GGA-PBE run on orthorhombic B2 Na1 Pt2 (Fddd) finished: magnetic moment = 0.00 μB/atom